Simulation summary

At the r²SCAN level, Pd3In (No. 225) shows a mass density of 11.18 g/cm³, a mean nearest-neighbour distance of 2.756 Å, a cell length a of 6.366 Å and a ⟨dNN⟩ (In site, 8-fold coordination) of 2.756 Å.